Calculated properties

* Ni1 Rh1 Si4 in No. 123: LDA formation energy referenced to the Fm3̄m phases of NiSi₂ and RhSi₂ -25.11 meV atom⁻¹
* Ni3 Rh1 Si8 in No. 221: LDA (remark: doubtful: it includes the strain energy of another functional's geometry) formation energy referenced to the Fm3̄m phases of NiSi₂ and RhSi₂ -20.35 meV atom⁻¹